Computed values

[DFT-HSE06] ordered In0.25Al0.75P [Cm, No. 8], (010) slab, 7.9 Å film: average distance from each atom to its closest neighbor = 2.350 angstrom, separation of the film's two opposite outermost atomic planes = 6.521 angstrom, separation of the closest pair of atoms = 2.300 angstrom
[DFT-r2SCAN] Zr3NbGa2C2 [P3m1, No. 156], (11-20) slab, 6.5 Å film: average distance from each atom to its closest neighbor = 2.250 angstrom, separation of the film's two opposite outermost atomic planes = 4.974 angstrom, separation of the closest pair of atoms = 2.039 angstrom
[DFT-r2SCAN] SrRuSb2 [P4/nmm, No. 129], (100) slab, 6.5 Å film: average distance from each atom to its closest neighbor = 2.891 angstrom, separation of the film's two opposite outermost atomic planes = 5.072 angstrom, separation of the closest pair of atoms = 2.578 angstrom
[DFT-r2SCAN] VRu3 [P63/mmc, No. 194], (0001) slab, 4.2 Å film: average distance from each atom to its closest neighbor = 2.424 angstrom, separation of the film's two opposite outermost atomic planes = 2.001 angstrom, separation of the closest pair of atoms = 2.424 angstrom
[DFT-PBEsol] Zr2FeIn [P4/mmm, No. 123], (110) slab, 8.9 Å film: average distance from each atom to its closest neighbor = 2.699 angstrom, separation of the film's two opposite outermost atomic planes = 6.880 angstrom, separation of the closest pair of atoms = 2.490 angstrom
[DFT-r2SCAN] CrRh8 [I4/mmm, No. 139], (110) slab, 11.3 Å film: average distance from each atom to its closest neighbor = 2.581 angstrom, separation of the film's two opposite outermost atomic planes = 9.249 angstrom, separation of the closest pair of atoms = 2.557 angstrom
[DFT-PBEsol] Ir2CoNi [I-4m2, No. 119], (100) slab, 5.4 Å film: average distance from each atom to its closest neighbor = 2.507 angstrom, separation of the film's two opposite outermost atomic planes = 3.503 angstrom, separation of the closest pair of atoms = 2.502 angstrom
[DFT-r2SCAN] PtCu2 [P-3m1], (10-10) surface, 6.9 Å film: average distance from each atom to its closest neighbor = 2.510 angstrom, separation of the film's two opposite outermost atomic planes = 6.161 angstrom, separation of the closest pair of atoms = 2.448 angstrom